DFT results

1. iron tetraboride (P6_3/mmc), O substituting for B (O_B) (7-fold site), 1 in 32: DFT-HSE06 density of states within about 0.4 eV of the Fermi level 0.103 states/eV per atom, spin polarisation near the Fermi level 19.01 %
2. CaIn2Ga2 (I4/mmm): DFT-HSE06 density of states within about 0.2 eV of the Fermi level 0.224 states/eV per atom
3. ordered Rb0.5K1.5NaAs(11-20) (P3m1), 5.3 Å film: DFT-PBEsol electron affinity 2.11 eV
4. Mg2Y3ScPd6 (I4mm): MACE-MPA-0 (machine-learned potential) bulk modulus 88 GPa
5. C14 Laves phase Na2Ba (P63/mmc), Mg substituting for Na (site 1 of 2), 1 in 24: PET-OMat-S (machine-learned potential) substitution energy 0.11 eV
6. La4SbN2 (P2_1/m), neutral Sb monovacancy (V_Sb), 28-atom cell: TM density of states within about 0.4 eV of the Fermi level 0.727 states/eV per atom
7. LaYPdCu(110) (F-43m), 7.5 Å film: DFT-HSE06 work function 2.95 eV
8. BeCdSe2 (Pna21), (100) surface, 6.7 Å film: TASK ionization energy 6.14 eV
9. Sr3Cu4Al2 (C2/m): optB88-vdW density of states within about 0.2 eV of the Fermi level 0.544 states/eV per atom
10. Mg6Bi2N (Fm-3m), neutral Mg on the Bi site (Mg_Bi), 36-atom cell: DFT-PBEsol density of states within about 0.4 eV of the Fermi level 0.226 states/eV per atom
11. TaAu5 (C2/m): PET-MAD-S 1.6 (machine-learned potential) bulk modulus 127 GPa
12. CaNiGe(100) (P4/nmm), 10.3 Å film: DFT-HSE06 calculated band gap 0.00 eV
13. TaPt (Pmma), (100) surface, 11.5 Å film: DFT-r2SCAN calculated band gap 0.00 eV; vs lab value: bulk TaPt (phase not stated): band gap = 0 eV (a metal, no gap)
14. Hf2Cu2Ga (P4/mbm), Sn substituting for Ga (Sn_Ga), 1 in 6: DFT-HSE06 density of states within about 0.4 eV of the Fermi level 0.402 states/eV per atom
15. USb2O6 (C2/m), freestanding sheet, 1 layer: rVV10 (remark: doubtful) electron effective mass 5.22 electron masses
16. ordered Sc0.25In0.25Ga0.5N(010) (C2/m), 4.7 Å film: DFT-PBEsol work function 4.42 eV
17. Y2CS(11-20) (P6_3/mmc), 9.2 Å film: DFT (LDA) (remark: doubtful: it includes the strain energy of another functional's geometry) surface energy 1.77 J/m²
18. Ca2AgGaSe4 (I-42m): DFT-PBEsol hole mass (harmonic mean over directions) 2.168 m_e, elastic constant C11 46.52 GPa, elastic constant C12 42.12 GPa, elastic constant C13 40.20 GPa, elastic constant C33 56.65 GPa, elastic constant C44 -2.71 GPa
19. PdP2S6 (C2): DFT (LDA) (remark: doubtful: it includes the strain energy of another functional's geometry) formation energy -0.35 eV per atom
20. YNb2O6(010) (C2/m), 3.8 Å film: DFT-r2SCAN calculated band gap 0.00 eV
21. Ca9Sn3O2 (P-3m1), Sr substituting for Ca (Sr_Ca) (14-fold site), 1 in 18: DFT (LDA) (remark: doubtful: it includes the strain energy of another functional's geometry) substitution energy 0.26 eV
22. Sc3HfCu2(110) (P4/mmm), 9.0 Å film: DFT-r2SCAN work function 3.40 eV
23. HfNbTi2O8 (Pmm2), neutral O monovacancy (V_O) (site 5 of 8), 24-atom cell: v2-sregTM density of states within about 0.4 eV of the Fermi level 0.342 states/eV per atom
24. ordered Hg0.4Zn0.6Se0.6Te0.4 (Cm), Mg substituting for Zn (Mg_Zn) (site 1 of 3), 1 in 9: DFT-HSE06 calculated widest gap near the Fermi level 0.864 eV, calculated gap between filled and empty levels 0.864 eV
25. MgSc3In2, (110) film, about 8 Å thick: DFT (LDA) work function 4.15 eV
26. germanium monophosphide (R-3m), freestanding sheet, 4 layers: r²SCAN+D3(BJ) electron affinity 4.78 eV
27. A15 Mo3Sn (Pm-3n), Cu substituting for Mo, 1 in 24: r²SCAN+D3(BJ)-ATM+SOC density of states within about 0.4 eV of the Fermi level 0.564 states/eV per atom
28. Ta2CuAl5 (P4/mmm), neutral Al monovacancy (V_Al) (next to 6 Al, 2 Cu and 4 Ta), 32-atom cell: r²SCAN+SOC density of states within about 0.4 eV of the Fermi level 0.455 states/eV per atom
29. Sc2TiNbGe2(001) (P-4m2), 14.6 Å film: DFT-PBEsol work function 2.93 eV
30. Ca2AlF8, (100) thin film, about 13 Å thick (on the ordered crystal's own axes), with Sr for the outermost Ca: DFT-r2SCAN work function 6.97 eV
31. TaNbFe6 (P4/mmm): DFT-r2SCAN calculated band gap 0.00 eV
32. Hf2Se3 (R-3), neutral Hf monovacancy (V_Hf) (site 1 of 3), 30-atom cell, Se-rich: MACE-MPA-0 (machine-learned potential) formation energy -3.13 eV